W36Si24N40 as a non-crystalline solid, melt-quenched, atoms at rest
functional: PBEsol + Kubo-Greenwood
remark: the same calculation in r2SCAN missed its lab check on glasses; the true value may be far higher, owing to localization; such Si-rich glasses come out far too low; a learned potential made the glass
residual resistivity: 409 μΩ cm

gallium zinc oxide (amorphous, 1 Ga per 5 Zn), O atom (bonded to 1 Ga and 2 Zn; 3.91 Å from the defect) at an O vacancy (charge 0; the missing O was bonded to 1 Ga and 2 Zn; nearest metals Ga at 1.6 Å, Zn at 1.6 Å, Zn at 1.7 Å, Zn at 3.2 Å and Ga at 3.3 Å)
functional: LAK on r2SCAN geometries
remark: such values missed their lab check; a learned potential made the glass
quadrupole coupling C_Q of ¹⁷O: 3.57 MHz

pristine Mo(110), reaction CHO2* → H* + CO2 at a full inhibitor layer of HCOOH (bound by HCOOH → CHO2* + ½ H2; 7.2 per nm²), 1.54 nm² cell
functional: optB88-vdW//r2SCAN+rVV10
remark: r2SCAN+rVV10 missed its lab check on layers' densities and losses
reaction energy (to the adsorbed products): 0.86 eV
reaction energy (to the separated products): 1.93 eV
desorption energy of the gaseous product: 1.08 eV

regular O atom near the interface of HfO2/SiO2 on Si(001), 1.3 Å into the amorphous SiO2 from interface 1, the upper (001) face of Si against SiO2, total charge +1, reaction: H in a bond of the channel → H on the interface's O
functional: HISS
remark: one path at one site in one model; not checked against measurements
reverse barrier: 1.60 eV

the gas-phase dissociative electron attachment e⁻ + BH(OiPr) → B(OiPr) + H⁻
functional: PBE0-D3(BJ)//ωB97X-D3(BJ)
remark: not checked against measurements
thermochemical threshold energy at 0 K: 1.92 eV

low-density amorphous structure of InGaZnO4 at 4.75 grams per cubic centimetre, In atom (bonded to 5 O; 3.92 Å from the defect) at an O vacancy (charge 0; the missing O was bonded to 1 In, 2 Ga and 1 Zn; nearest metals Ga at 1.6 Å, In at 2.1 Å, Ga at 2.2 Å, Zn at 2.5 Å and Ga at 2.9 Å)
functional: r2SCAN
remark: such values missed their lab check, which had only other elements; a learned potential made the glass
quadrupole coupling C_Q of ¹¹⁵In: -189 MHz
field-gradient asymmetry η: 0.84

decomposition of Ta(N(CH3)2)5* to Ta(N(CH3)2)4* and N(CH3)2* on the aluminum-terminated (110) surface of Al3Ta
functional: rev-vdW-DF2
remark: this method missed its lab check
activation barrier from the adsorbed reactant: 0.47 eV
energy of the transition state relative to the gas-phase reactant: -0.40 eV

bare Si(100), with buckled dimers (p(2×2)), reaction SiH3Cl → SiH3* + Cl*, 1.18 nm² cell, gas at 10 Pa
functional: transition-state theory on HSE06-D3(BJ)//r2SCAN+rVV10
remark: r2SCAN+rVV10 missed its lab check on sticking probabilities; a lower path may exist; with estimated vibrations
Arrhenius activation energy of the reaction from the adsorbed state (250 °C): 0.16 eV
log10 of the rate constant of the reaction from the adsorbed state in s⁻¹ (250 °C): 10.2
log10 of the reverse rate constant in s⁻¹ (250 °C): -7.2
log10 of the reaction probability per collision (250 °C): -0.4

gas-phase dissociative electron attachment e⁻ + SiMe2(SiH3) → SiMe2⁻ + SiH3
functional: B2GP-PLYP-D3(BJ)//ωB97X-D3(BJ)
remark: not checked against measurements
thermochemical threshold energy at 0 K: 1.90 eV

pristine Cu(111), reaction [C8H17S]* + HfCp(NMe2)3 → NMe2* + [C8H17S]Hf(C5H5)(NMe2)2 (HfCp(NMe2)3 = (cyclopentadienyl)tris(dimethylamido)hafnium) at a full inhibitor layer of 1-octanethiol (bound by OctSH → C8H17S* + ½ H2; 6.1 per nm²), 1.48 nm² cell, gas at 10 Pa
functional: transition-state theory on r2SCAN+rVV10
remark: not checked against measurements; a surface atom is drawn up, over an unknown barrier; an inhibitor lifts off the surface, over an unknown barrier; from a constrained structure, not a true saddle; with estimated vibrations
Arrhenius activation energy of the reaction from the adsorbed state (250 °C): 5.01 eV
log10 of the prefactor of the reaction from the adsorbed state in s⁻¹ (250 °C): 12.7
log10 of the rate constant of the reaction from the adsorbed state in s⁻¹ (250 °C): -35.5
log10 of the reaction probability per collision (250 °C): -51.1

a-InGaZnO (In:Ga:Zn = 3:2:1), In atom (neighbours O at 2.05, 2.10, 2.11, 2.18 and 2.38 Å; nearest metal In at 3.10 Å; 3.86 Å from the defect) at an O vacancy (charge +1; the missing O was bonded to 2 In and 1 Ga; nearest metals In at 1.8 Å, In at 2.1 Å, Ga at 2.3 Å, In at 3.0 Å and Ga at 3.4 Å)
functional: LAK on r2SCAN geometries
remark: not checked against measurements; a learned potential made the glass; it may ionize in a larger cell; the isotropic part lacks core polarization; this form is never the stable one in HSE06
isotropic ¹¹⁵In hyperfine coupling: 48.0 MHz
principal ¹¹⁵In hyperfine value (smallest in size): 47.1 MHz
principal ¹¹⁵In hyperfine value (middle in size): 47.3 MHz
principal ¹¹⁵In hyperfine value (largest in size): 49.7 MHz

a free-standing (101) film of 6 cation layers cut from rutile (P42/mnm) TiO2, 2×1 cell, with 2 HF taken up on each face per 50 Å² cell
functional: r2SCAN on r2SCAN+rVV10 geometries
remark: not checked against measurements
surface energy (mean of both faces, relative to the crystal and free HF at 0 K): 0.0 J/m²
energy change from the bare film (per HF taken up, negative if favorable): -1.925 eV